Relaxed structures from a DFT study of one He atom in silicon-rich hydrogenated amorphous silicon nitride (SiN:H) with 13% H (modelled as Si52N56H16)

They can include metastable forms, forms that only their symmetry keeps from distorting, and reference structures, such as a clean host or a free molecule. Many lattices were held, and may come from another functional. Learned potentials proposed many of the starting structures, and made any amorphous part.

A cell of the film with one added He (16 H, 1 He, 56 N and 52 Si atoms), relaxed in r2SCAN+rVV10:
125
Lattice="11.4863 -0.1544 0.0192 -0.1547 11.3908 0.1011 0.0189 0.1016 11.1727" pbc="T T T"
N 4.77 5.58 0.235
Si 7.393 6.889 0.187
Si 5.038 3.828 0.449
Si 2.107 3.219 0.561
H 7.682 5.543 0.709
N 8.944 10.444 0.777
Si 0.85 10.03 0.908
N 1.52 1.623 0.951
N -0.058 6.67 1.037
H 4.247 10.355 0.964
Si 4.739 7.136 1.088
Si 9.42 8.878 1.262
N 6.374 7.59 1.425
N 7.896 1.476 1.488
Si 10.424 5.203 1.716
N 11.081 8.998 1.691
Si 7.99 11.211 1.998
N 4.765 3.43 2.111
N 2.031 3.928 2.093
Si 4.881 10.782 2.234
Si 0.359 7.747 2.326
N 6.548 10.287 2.273
N 1.774 10.64 2.29
H 7.521 3.811 2.421
Si 1.801 0.93 2.596
H 8.229 5.389 2.581
Si 4.837 1.735 2.741
N 8.652 8.415 2.723
Si 6.943 8.643 2.699
N 9.163 5.696 2.84
N 2.004 7.99 2.755
Si 7.768 2.437 2.891
Si 0.514 4.158 2.899
Si 3.502 4.452 2.858
Si 3.396 6.871 2.885
H 8.761 11.198 3.253
N 3.258 1.411 3.539
Si 2.312 9.57 3.517
N 4.06 9.848 3.552
N 6.318 1.875 3.667
Si 9.336 7.162 3.734
N 11.057 7.186 3.79
N 0.533 1.018 3.886
N 9.167 2.324 3.896
Si 10.938 2.284 4.053
N 1.141 4.928 4.346
N 6.419 8.407 4.319
N 4.036 7.241 4.444
Si 4.8 8.79 4.686
H 8.953 2.832 4.761
H 6.65 5.842 4.775
Si 2.647 4.06 4.931
Si 0.412 6.379 4.906
N 1.412 9.869 5.064
Si 0.891 0.048 5.332
Si 3.179 1.813 5.27
Si 6.362 2.071 5.348
N 8.698 7.336 5.346
Si 6.999 7.149 5.397
N 10.983 2.796 5.735
H 6.847 3.44 5.68
N 1.635 7.244 5.693
H 7.343 1.097 5.881
N 4.793 1.691 5.934
Si 3.286 6.686 5.876
N 10.695 5.836 6.09
N 3.183 5.006 6.234
N 2.146 0.84 6.297
Si 1.145 8.696 6.392
N 4.644 9.154 6.38
N 10.977 -0.082 6.452
Si 11.25 4.307 6.668
Si 9.83 7.232 6.668
H 5.073 10.027 6.687
Si 10.792 1.578 6.924
N 10.918 8.57 6.852
N 6.411 7.14 7.059
Si 4.741 7.668 7.306
Si 1.91 5.102 7.428
Si 4.991 1.404 7.632
H 10.386 4.159 7.841
H 8.434 4.32 7.817
Si 10.783 10.032 7.838
H 7.583 11.335 7.757
Si 2.034 1.285 8.016
N 9.505 1.879 8.046
N 1.927 8.697 8.003
H 4.967 11.352 8.029
N 0.536 2.123 8.08
N 6.47 2.174 8.165
N 7.602 4.736 8.231
N 9.017 7.213 8.223
N 3.573 2.062 8.307
Si 7.457 6.467 8.305
Si 7.927 1.216 8.37
Si 2.332 7.071 8.596
N 2.152 4.215 8.873
N 4.962 4.529 8.916
N 4.083 7.234 8.902
Si 6.457 3.706 8.987
Si 1.265 9.895 9.108
Si 3.61 3.487 9.234
N 9.593 9.925 9.189
Si 10.786 2.228 9.261
N 1.903 0.157 9.386
Si 9.653 8.14 9.605
Si 5.043 6.088 9.748
N 6.652 6.758 9.794
N 1.261 6.431 9.884
N 10.996 3.743 10.03
He 6.079 9.844 10.039
N 8.109 0.956 10.06
Si 1.089 4.675 10.137
H 8.997 5.261 10.247
N 10.811 0.929 10.381
Si 9.295 11.223 10.419
Si 0.246 7.572 10.636
N 1.187 9.081 10.685
N 6.511 3.325 10.753
Si 0.934 0.642 10.856
N 3.657 3.193 10.921
Si 9.592 4.143 11.012
Si 7.914 2.34 11.133
N 8.815 7.961 11.121
H 4.166 8.143 11.247

A cell of the film with one added He (16 H, 1 He, 56 N and 52 Si atoms), relaxed in r2SCAN+rVV10:
125
Lattice="11.4863 -0.1544 0.0192 -0.1547 11.3908 0.1011 0.0189 0.1016 11.1727" pbc="T T T"
N 4.77 5.582 0.235
Si 7.391 6.893 0.183
Si 5.038 3.829 0.45
Si 2.107 3.218 0.561
H 7.677 5.546 0.704
N 8.942 10.442 0.774
Si 0.849 10.029 0.908
N 1.519 1.622 0.951
N -0.06 6.67 1.036
H 4.256 10.357 0.962
Si 4.738 7.138 1.088
Si 9.42 8.877 1.261
N 6.373 7.594 1.421
N 7.894 1.475 1.488
Si 10.423 5.201 1.715
N 11.08 8.998 1.692
Si 7.993 11.211 1.998
N 4.765 3.431 2.112
N 2.03 3.926 2.093
Si 4.884 10.782 2.236
Si 0.357 7.746 2.326
N 6.552 10.288 2.281
N 1.775 10.64 2.289
H 7.522 3.809 2.422
Si 1.801 0.93 2.596
H 8.228 5.387 2.575
Si 4.838 1.736 2.743
N 8.652 8.414 2.724
Si 6.942 8.641 2.699
N 9.161 5.694 2.835
N 2.002 7.989 2.754
Si 7.768 2.436 2.892
Si 0.514 4.157 2.899
Si 3.501 4.451 2.858
Si 3.394 6.87 2.884
H 8.774 11.202 3.244
N 3.258 1.411 3.54
Si 2.313 9.569 3.516
N 4.061 9.847 3.55
N 6.318 1.877 3.671
Si 9.333 7.157 3.733
N 11.054 7.183 3.789
N 0.534 1.018 3.887
N 9.168 2.32 3.897
Si 10.938 2.283 4.053
N 1.14 4.927 4.346
N 6.414 8.394 4.314
N 4.032 7.239 4.444
Si 4.799 8.786 4.683
H 8.953 2.826 4.763
H 6.642 5.83 4.774
Si 2.646 4.06 4.931
Si 0.411 6.377 4.906
N 1.411 9.869 5.063
Si 0.894 0.049 5.333
Si 3.179 1.814 5.27
N 8.693 7.322 5.343
Si 6.358 2.092 5.351
Si 6.993 7.137 5.393
He 8.247 10.25 5.611
N 10.983 2.796 5.735
H 6.822 3.47 5.675
N 1.633 7.243 5.692
H 7.354 1.14 5.892
N 4.793 1.693 5.936
Si 3.283 6.685 5.876
N 10.695 5.835 6.091
N 3.182 5.006 6.234
N 2.148 0.84 6.298
Si 1.142 8.695 6.39
N 4.644 9.153 6.378
N 10.983 -0.081 6.455
Si 11.249 4.306 6.669
Si 9.826 7.23 6.666
H 5.07 10.027 6.686
N 10.913 8.57 6.847
Si 10.793 1.578 6.926
N 6.408 7.136 7.056
Si 4.739 7.668 7.305
Si 1.909 5.101 7.428
Si 4.992 1.405 7.635
H 10.386 4.158 7.841
H 8.433 4.322 7.822
Si 10.782 10.031 7.836
H 7.577 11.341 7.756
Si 2.034 1.285 8.017
N 9.505 1.879 8.046
N 1.923 8.696 8.001
H 4.972 11.353 8.033
N 0.537 2.124 8.082
N 6.468 2.178 8.167
N 7.601 4.738 8.235
N 9.014 7.215 8.22
N 3.573 2.061 8.309
Si 7.455 6.469 8.303
Si 7.925 1.219 8.37
Si 2.329 7.07 8.594
N 2.152 4.215 8.874
N 4.961 4.531 8.917
N 4.08 7.235 8.9
Si 6.456 3.708 8.99
Si 1.262 9.894 9.107
Si 3.61 3.487 9.235
N 9.591 9.924 9.186
Si 10.786 2.228 9.262
N 1.9 0.155 9.385
Si 9.653 8.14 9.603
Si 5.041 6.091 9.748
N 6.649 6.766 9.791
N 1.26 6.431 9.883
N 10.995 3.742 10.03
N 8.105 0.955 10.06
Si 1.088 4.674 10.137
H 8.996 5.26 10.247
N 10.809 0.928 10.381
Si 9.293 11.222 10.417
Si 0.244 7.571 10.635
N 1.185 9.081 10.685
N 6.51 3.327 10.755
Si 0.932 0.641 10.856
N 3.656 3.194 10.922
Si 9.591 4.142 11.012
Si 7.912 2.339 11.134
N 8.816 7.96 11.12
H 4.163 8.144 11.247

A cell of the film with one added He (16 H, 1 He, 56 N and 52 Si atoms), relaxed in r2SCAN+rVV10:
125
Lattice="11.4863 -0.1544 0.0192 -0.1547 11.3908 0.1011 0.0189 0.1016 11.1727" pbc="T T T"
N 4.77 5.582 0.236
Si 7.39 6.893 0.186
Si 5.036 3.83 0.447
Si 2.105 3.221 0.56
H 7.679 5.546 0.706
N 8.941 10.446 0.776
N 1.519 1.624 0.95
Si 0.849 10.031 0.908
N -0.06 6.672 1.037
H 4.23 10.321 0.991
Si 4.738 7.138 1.088
Si 9.418 8.88 1.262
N 6.373 7.592 1.426
N 7.894 1.477 1.484
Si 10.421 5.205 1.716
N 11.079 9.001 1.691
Si 7.986 11.213 1.998
N 4.762 3.431 2.109
N 2.028 3.931 2.091
Si 4.874 10.774 2.243
Si 0.357 7.749 2.327
N 6.545 10.288 2.275
N 1.772 10.641 2.292
H 7.518 3.812 2.418
Si 1.798 0.931 2.595
H 8.227 5.392 2.579
Si 4.832 1.735 2.737
N 8.65 8.418 2.724
Si 6.941 8.644 2.7
N 9.161 5.698 2.839
N 2.002 7.992 2.756
Si 7.765 2.438 2.887
Si 0.512 4.16 2.897
Si 3.5 4.453 2.857
Si 3.395 6.872 2.886
H 8.757 11.201 3.252
N 3.254 1.414 3.536
Si 2.309 9.571 3.52
N 4.056 9.851 3.565
N 6.315 1.874 3.661
Si 9.333 7.164 3.734
N 11.054 7.189 3.79
N 0.531 1.02 3.886
N 9.164 2.326 3.893
Si 10.935 2.286 4.051
N 1.138 4.931 4.344
N 6.416 8.408 4.32
N 4.035 7.24 4.445
Si 4.798 8.788 4.691
H 8.95 2.837 4.757
H 6.649 5.842 4.774
Si 2.642 4.063 4.929
Si 0.41 6.382 4.906
N 1.407 9.871 5.066
Si 0.889 0.05 5.331
Si 3.174 1.818 5.266
Si 6.36 2.073 5.341
N 8.696 7.337 5.346
Si 6.996 7.148 5.397
N 10.98 2.798 5.733
H 6.853 3.44 5.672
N 1.633 7.246 5.693
H 7.335 1.094 5.877
N 4.79 1.702 5.926
Si 3.283 6.686 5.877
N 10.693 5.839 6.09
N 3.179 5.007 6.234
N 2.145 0.842 6.295
Si 1.142 8.697 6.393
N 4.641 9.152 6.384
N 10.975 -0.08 6.451
Si 11.247 4.308 6.667
Si 9.827 7.234 6.668
H 5.069 10.026 6.692
Si 10.79 1.58 6.923
N 10.915 8.572 6.852
N 6.409 7.139 7.059
Si 4.738 7.667 7.309
Si 1.906 5.103 7.427
Si 4.99 1.411 7.623
H 10.384 4.161 7.84
H 8.436 4.324 7.825
Si 10.781 10.034 7.837
H 7.584 11.339 7.751
Si 2.034 1.287 8.014
N 9.504 1.882 8.044
N 1.924 8.698 8.003
H 4.968 11.357 8.009
N 0.535 2.124 8.079
N 6.469 2.176 8.162
N 7.6 4.739 8.232
N 9.014 7.215 8.223
N 3.572 2.065 8.303
Si 7.455 6.47 8.305
Si 7.926 1.218 8.367
Si 2.328 7.072 8.595
N 2.149 4.216 8.872
N 4.96 4.532 8.915
N 4.079 7.235 8.902
Si 6.455 3.708 8.986
Si 1.263 9.897 9.108
Si 3.608 3.49 9.231
N 9.592 9.925 9.189
Si 10.785 2.229 9.26
N 1.903 0.159 9.385
Si 9.653 8.141 9.605
Si 5.041 6.091 9.748
N 6.649 6.766 9.794
N 1.258 6.432 9.883
N 10.994 3.744 10.029
N 8.107 0.957 10.057
Si 1.087 4.676 10.136
H 8.996 5.263 10.246
He 5.146 0.559 10.421
N 10.809 0.929 10.379
Si 9.293 11.224 10.418
Si 0.244 7.574 10.636
N 1.185 9.083 10.685
N 6.509 3.327 10.751
Si 0.933 0.643 10.855
N 3.654 3.198 10.918
Si 9.59 4.145 11.011
Si 7.913 2.341 11.131
N 8.815 7.962 11.122
H 4.165 8.144 11.247

A cell of the film with one added He (16 H, 1 He, 56 N and 52 Si atoms), relaxed in r2SCAN+rVV10:
125
Lattice="11.4863 -0.1544 0.0192 -0.1547 11.3908 0.1011 0.0189 0.1016 11.1727" pbc="T T T"
H 4.141 8.076 0.08
N 4.769 5.619 0.24
Si 7.392 6.938 0.185
Si 5.04 3.867 0.447
Si 2.114 3.254 0.562
H 7.682 5.591 0.705
N 8.949 10.491 0.783
Si 0.85 10.067 0.907
H 4.239 10.361 0.946
N 1.528 1.658 0.954
N -0.055 6.706 1.035
Si 4.739 7.173 1.093
Si 9.422 8.921 1.265
N 6.373 7.633 1.425
N 7.9 1.533 1.507
Si 10.43 5.241 1.722
N 11.083 9.034 1.692
Si 7.984 11.259 1.995
N 4.766 3.461 2.109
N 2.034 3.956 2.099
Si 4.866 10.806 2.212
Si 0.362 7.78 2.325
N 6.54 10.33 2.263
N 1.773 10.675 2.29
H 7.471 3.851 2.493
Si 1.794 0.963 2.601
H 8.228 5.436 2.568
Si 4.814 1.772 2.72
N 8.652 8.455 2.725
Si 6.942 8.686 2.699
N 9.162 5.734 2.837
N 2.006 8.023 2.755
Si 7.744 2.475 2.932
Si 0.517 4.191 2.908
Si 3.503 4.483 2.868
Si 3.399 6.904 2.891
H 8.74 11.227 3.259
N 3.256 1.433 3.546
Si 2.308 9.603 3.517
N 4.056 9.882 3.548
N 6.285 1.89 3.679
Si 9.339 7.198 3.734
N 11.062 7.21 3.788
N 0.522 1.054 3.884
N 9.15 2.33 3.921
Si 10.923 2.321 4.057
N 6.416 8.447 4.316
N 1.154 4.941 4.362
N 4.041 7.272 4.448
H 6.676 5.895 4.749
Si 4.798 8.827 4.688
H 8.911 2.724 4.835
Si 2.684 4.065 4.948
Si 0.419 6.402 4.907
N 1.403 9.905 5.06
Si 6.331 1.123 5.182
H 6.409 11.049 5.236
Si 0.875 0.083 5.329
Si 3.223 1.785 5.295
N 8.704 7.383 5.346
Si 7.005 7.194 5.392
N 10.979 2.831 5.74
N 1.637 7.278 5.692
H 7.468 1.693 5.934
He 5.917 4.075 5.905
Si 3.286 6.714 5.878
N 4.826 1.472 5.95
N 10.695 5.873 6.09
N 3.183 5.036 6.244
N 2.121 0.867 6.298
Si 1.146 8.731 6.39
N 4.62 9.181 6.383
N 10.962 -0.044 6.453
Si 11.247 4.343 6.67
Si 9.833 7.272 6.669
H 4.998 10.069 6.707
Si 10.792 1.616 6.932
N 10.921 8.609 6.855
N 6.41 7.175 7.053
Si 4.737 7.698 7.307
Si 1.906 5.138 7.431
H 7.726 0.03 7.621
Si 5.021 1.421 7.673
H 10.385 4.199 7.845
Si 10.783 10.073 7.839
H 8.455 4.373 7.856
Si 2.037 1.327 8.009
N 1.926 8.736 8.001
H 5.164 0.006 8.106
N 9.511 1.925 8.059
N 0.539 2.163 8.084
N 6.47 2.23 8.203
N 7.606 4.785 8.238
N 9.017 7.259 8.223
N 3.579 2.126 8.256
Si 7.457 6.515 8.305
Si 7.927 1.28 8.38
Si 2.331 7.11 8.595
N 2.154 4.255 8.878
N 4.967 4.578 8.923
N 4.081 7.276 8.904
Si 6.463 3.758 9.002
Si 1.27 9.939 9.106
Si 3.616 3.53 9.224
N 9.594 9.967 9.191
Si 10.794 2.27 9.268
N 1.917 0.202 9.385
Si 9.655 8.183 9.606
Si 5.042 6.135 9.754
N 6.649 6.812 9.794
N 1.264 6.472 9.885
N 11.003 3.784 10.037
N 8.111 0.997 10.069
Si 1.096 4.716 10.143
H 9.008 5.306 10.256
N 10.818 0.969 10.385
Si 9.3 11.266 10.422
Si 0.247 7.612 10.634
N 1.188 9.122 10.683
N 6.521 3.382 10.77
Si 0.942 0.68 10.857
N 3.663 3.224 10.912
Si 9.599 4.183 11.018
Si 7.918 2.385 11.146
N 8.816 8.008 11.123

A cell of the film with one added He (16 H, 1 He, 56 N and 52 Si atoms), relaxed in r2SCAN+rVV10:
125
Lattice="11.4863 -0.1544 0.0192 -0.1547 11.3908 0.1011 0.0189 0.1016 11.1727" pbc="T T T"
H 4.168 8.077 0.099
Si 7.402 6.903 0.204
N 4.771 5.608 0.254
Si 5.047 3.859 0.476
Si 2.113 3.247 0.592
H 7.693 5.553 0.718
N 8.932 10.456 0.765
Si 0.855 10.062 0.937
N 1.532 1.65 0.974
H 4.182 10.387 1.018
N -0.051 6.708 1.056
Si 4.745 7.158 1.11
Si 9.423 8.901 1.275
N 7.819 1.466 1.483
N 6.386 7.584 1.453
Si 10.428 5.245 1.729
N 11.08 9.034 1.714
Si 7.947 11.204 1.965
N 4.788 3.467 2.143
N 2.026 3.933 2.136
Si 0.363 7.782 2.349
N 6.517 10.278 2.253
N 1.774 10.673 2.323
Si 4.864 10.801 2.262
H 7.797 3.785 2.511
Si 1.827 0.967 2.624
H 8.23 5.473 2.57
N 8.651 8.442 2.737
Si 6.939 8.653 2.714
Si 4.879 1.764 2.768
N 2.008 8.023 2.778
Si 7.842 2.386 2.93
Si 0.503 4.201 2.927
Si 3.506 4.476 2.885
N 9.17 5.736 2.855
Si 3.397 6.899 2.906
H 8.709 11.132 3.217
Si 2.312 9.601 3.546
N 3.295 1.442 3.56
N 4.057 9.877 3.586
N 6.362 1.915 3.706
Si 9.343 7.2 3.756
N 11.063 7.222 3.813
N 0.587 1.074 3.928
N 9.23 2.033 3.891
Si 10.948 2.315 4.096
N 6.422 8.442 4.34
N 1.143 4.965 4.368
H 8.973 1.279 4.537
N 4.042 7.264 4.465
Si 4.801 8.815 4.71
H 6.662 5.882 4.789
Si 0.419 6.416 4.932
Si 2.644 4.09 4.955
N 1.42 9.904 5.093
Si 3.195 1.848 5.288
Si 0.921 0.091 5.361
Si 6.354 2.255 5.372
Si 7.006 7.185 5.417
N 8.705 7.378 5.366
H 6.69 3.669 5.662
N 1.644 7.278 5.717
N 11.01 2.835 5.768
H 7.417 1.385 5.933
N 4.812 1.757 5.949
Si 3.292 6.711 5.9
N 10.701 5.876 6.114
N 2.178 0.868 6.331
N 3.183 5.033 6.259
Si 1.154 8.729 6.417
N 4.642 9.18 6.403
N 10.99 -0.037 6.466
Si 11.249 4.346 6.695
Si 9.836 7.271 6.688
H 5.054 10.061 6.71
N 10.925 8.608 6.87
Si 10.82 1.623 6.956
N 6.419 7.174 7.079
Si 4.747 7.696 7.329
Si 1.913 5.131 7.456
H 7.756 0.014 7.619
Si 5.01 1.451 7.641
H 8.404 4.347 7.781
H 5.148 0.004 7.91
H 10.393 4.201 7.874
Si 10.794 10.069 7.853
Si 2.059 1.313 8.049
N 1.931 8.727 8.029
N 9.529 1.919 8.071
N 0.56 2.15 8.116
N 6.483 2.222 8.184
N 9.023 7.248 8.24
N 3.594 2.091 8.339
N 7.609 4.773 8.253
Si 7.465 6.501 8.323
Si 7.945 1.266 8.371
Si 2.339 7.101 8.619
N 2.161 4.245 8.903
N 4.965 4.562 8.938
N 4.09 7.268 8.924
Si 6.464 3.747 9.01
Si 1.274 9.928 9.133
N 9.598 9.953 9.195
Si 10.804 2.255 9.292
Si 3.619 3.517 9.264
N 1.921 0.184 9.416
Si 9.662 8.169 9.62
Si 5.047 6.119 9.769
N 6.658 6.786 9.814
N 1.27 6.463 9.909
N 8.114 0.981 10.058
N 11.01 3.766 10.066
Si 1.1 4.707 10.167
H 8.999 5.265 10.262
He 5.18 0.468 10.372
N 10.819 0.95 10.404
Si 9.299 11.249 10.42
Si 0.254 7.606 10.655
N 1.191 9.114 10.71
N 6.517 3.363 10.772
Si 0.944 0.669 10.883
N 3.664 3.224 10.953
Si 9.598 4.159 11.04
Si 7.904 2.353 11.147
N 8.825 7.976 11.138

A cell of the film with one added He (16 H, 1 He, 56 N and 52 Si atoms), relaxed in r2SCAN+rVV10:
125
Lattice="11.4863 -0.1544 0.0192 -0.1547 11.3908 0.1011 0.0189 0.1016 11.1727" pbc="T T T"
N 4.766 5.568 0.227
Si 7.387 6.883 0.173
Si 5.03 3.813 0.44
Si 2.098 3.202 0.556
H 7.67 5.542 0.716
N 8.924 10.413 0.733
N 1.52 1.605 0.942
Si 0.848 10.02 0.903
N -0.058 6.666 1.026
H 4.222 10.374 0.953
Si 4.726 7.129 1.071
Si 9.417 8.859 1.242
N 6.36 7.602 1.385
N 7.816 1.423 1.455
Si 10.421 5.204 1.701
N 11.074 8.992 1.682
Si 7.956 11.166 1.943
N 4.755 3.404 2.099
N 2.005 3.884 2.103
Si 4.87 10.768 2.227
Si 0.356 7.741 2.317
N 6.525 10.254 2.256
N 1.771 10.631 2.286
H 7.807 3.739 2.463
H 8.237 5.424 2.547
Si 1.817 0.924 2.593
Si 4.865 1.72 2.74
N 2.001 7.978 2.743
N 8.642 8.395 2.701
Si 6.932 8.619 2.68
Si 3.483 4.422 2.848
N 9.171 5.693 2.838
Si 7.832 2.347 2.9
Si 0.488 4.156 2.897
He 6.237 5.392 2.886
Si 3.386 6.848 2.87
H 8.738 11.096 3.182
N 3.283 1.394 3.534
Si 2.309 9.557 3.508
N 4.057 9.824 3.537
N 6.348 1.891 3.677
Si 9.339 7.165 3.729
N 11.059 7.185 3.784
N 0.575 1.029 3.895
N 9.214 1.996 3.869
Si 10.935 2.27 4.066
N 1.134 4.92 4.338
N 6.413 8.374 4.301
N 4.034 7.209 4.428
H 8.95 1.259 4.532
Si 4.793 8.761 4.667
Si 2.635 4.044 4.926
H 6.678 5.821 4.883
Si 0.413 6.374 4.9
N 1.418 9.862 5.058
Si 0.912 0.046 5.328
Si 3.187 1.8 5.262
Si 6.341 2.213 5.346
N 8.708 7.36 5.341
Si 7.011 7.157 5.414
H 6.666 3.628 5.645
N 11.001 2.79 5.738
N 1.641 7.234 5.686
H 7.41 1.346 5.9
N 4.804 1.697 5.924
Si 3.29 6.666 5.869
N 10.692 5.834 6.08
N 3.175 4.988 6.228
N 2.165 0.824 6.302
N 10.982 -0.081 6.436
Si 1.153 8.688 6.384
N 4.627 9.138 6.356
Si 11.239 4.303 6.661
Si 9.836 7.231 6.661
H 5.03 10.026 6.658
N 10.927 8.566 6.842
Si 10.81 1.579 6.926
N 6.421 7.174 7.073
Si 4.741 7.664 7.301
Si 1.902 5.093 7.422
H 7.742 -0.028 7.588
Si 4.999 1.404 7.621
H 8.39 4.312 7.745
H 10.382 4.159 7.838
Si 10.79 10.027 7.823
Si 2.047 1.271 8.018
N 9.517 1.876 8.04
N 1.93 8.688 7.997
H 4.982 11.351 8.015
N 0.547 2.108 8.087
N 6.473 2.182 8.153
N 7.596 4.738 8.219
N 9.024 7.203 8.214
Si 7.933 1.224 8.341
N 3.581 2.052 8.306
Si 7.461 6.468 8.3
Si 2.332 7.06 8.588
N 2.146 4.205 8.868
N 4.954 4.523 8.907
N 4.082 7.229 8.895
Si 6.454 3.708 8.978
Si 1.269 9.886 9.102
Si 3.606 3.48 9.227
N 9.594 9.912 9.164
Si 10.79 2.216 9.261
N 1.91 0.144 9.386
Si 9.66 8.129 9.59
Si 5.039 6.079 9.739
N 6.651 6.743 9.787
N 1.262 6.421 9.877
N 8.099 0.936 10.028
N 10.992 3.73 10.031
Si 1.086 4.665 10.133
H 8.971 5.223 10.245
N 10.806 0.911 10.374
Si 9.289 11.207 10.388
Si 0.248 7.565 10.625
N 6.505 3.32 10.741
N 1.188 9.072 10.679
Si 0.931 0.627 10.85
N 3.646 3.186 10.914
Si 9.583 4.118 11.013
Si 7.891 2.309 11.118
N 8.823 7.935 11.104
H 4.129 8.13 11.239

A cell of the film (16 H, 56 N and 52 Si atoms), relaxed in r2SCAN+rVV10:
124
Lattice="11.4863 -0.1544 0.0192 -0.1547 11.3908 0.1011 0.0189 0.1016 11.1727" pbc="T T T"
H 4.155 8.061 0.081
N 4.761 5.591 0.234
Si 7.392 6.886 0.183
Si 5.037 3.842 0.458
Si 2.103 3.229 0.573
H 7.681 5.537 0.7
N 8.925 10.438 0.747
Si 0.845 10.044 0.916
N 1.52 1.632 0.955
N -0.061 6.688 1.036
H 4.197 10.409 0.966
Si 4.735 7.141 1.09
Si 9.414 8.882 1.256
N 6.375 7.57 1.431
N 7.809 1.448 1.467
Si 10.419 5.224 1.71
N 11.072 9.014 1.695
Si 7.943 11.187 1.948
N 4.778 3.45 2.125
N 2.017 3.914 2.117
N 6.513 10.262 2.237
Si 4.862 10.793 2.234
Si 0.354 7.762 2.328
N 1.767 10.655 2.299
H 7.784 3.768 2.491
Si 1.818 0.949 2.605
H 8.221 5.453 2.552
N 8.642 8.422 2.717
Si 6.931 8.636 2.694
Si 4.87 1.748 2.753
N 9.16 5.716 2.837
N 1.999 8.003 2.756
Si 7.83 2.37 2.914
Si 0.494 4.181 2.908
Si 3.496 4.458 2.867
Si 3.388 6.88 2.886
H 8.708 11.116 3.198
N 3.286 1.423 3.543
Si 2.305 9.582 3.521
N 4.052 9.856 3.551
N 6.351 1.902 3.694
Si 9.334 7.18 3.736
N 11.055 7.201 3.793
N 0.577 1.054 3.908
N 9.219 2.017 3.873
Si 10.938 2.296 4.076
N 6.413 8.424 4.319
N 1.135 4.943 4.351
N 4.032 7.248 4.443
H 8.959 1.272 4.528
Si 4.793 8.799 4.684
H 6.652 5.865 4.769
Si 2.638 4.069 4.938
Si 0.41 6.395 4.912
N 1.414 9.886 5.071
Si 0.911 0.071 5.34
Si 3.189 1.824 5.274
N 8.696 7.359 5.346
Si 6.341 2.237 5.361
Si 6.997 7.167 5.396
N 10.999 2.815 5.749
H 6.656 3.655 5.654
N 1.635 7.259 5.696
H 7.415 1.38 5.918
N 4.805 1.717 5.939
Si 3.283 6.694 5.879
N 10.692 5.856 6.094
N 3.175 5.015 6.24
N 2.165 0.848 6.313
N 10.98 -0.056 6.446
Si 1.145 8.711 6.395
N 4.633 9.164 6.378
Si 11.241 4.326 6.675
Si 9.827 7.251 6.668
H 5.045 10.045 6.686
N 10.916 8.589 6.849
Si 10.808 1.603 6.937
N 6.409 7.157 7.058
Si 4.737 7.681 7.307
Si 1.904 5.113 7.436
H 7.742 -0.005 7.6
Si 4.998 1.425 7.636
H 8.398 4.329 7.769
Si 10.783 10.05 7.832
H 10.384 4.181 7.853
Si 2.046 1.294 8.03
N 1.922 8.71 8.007
H 4.981 11.372 8.031
N 9.516 1.899 8.053
N 0.547 2.131 8.097
N 6.471 2.203 8.168
N 7.599 4.755 8.234
N 9.013 7.229 8.22
N 3.581 2.073 8.322
Si 7.455 6.483 8.303
Si 7.932 1.246 8.354
Si 2.329 7.084 8.598
N 2.151 4.227 8.883
N 4.955 4.544 8.92
N 4.08 7.251 8.903
Si 6.454 3.729 8.992
Si 1.263 9.909 9.112
Si 3.609 3.5 9.246
N 9.588 9.934 9.175
Si 10.792 2.237 9.272
N 1.907 0.166 9.397
Si 9.652 8.15 9.6
Si 5.037 6.102 9.748
N 6.648 6.769 9.793
N 1.26 6.445 9.888
N 8.099 0.959 10.041
N 10.999 3.748 10.046
Si 1.089 4.689 10.148
H 8.987 5.246 10.245
N 10.806 0.933 10.385
Si 9.288 11.23 10.401
Si 0.244 7.587 10.634
N 1.181 9.096 10.69
N 6.507 3.345 10.754
Si 0.931 0.651 10.863
N 3.654 3.206 10.935
Si 9.587 4.139 11.022
Si 7.891 2.333 11.13
N 8.815 7.958 11.118
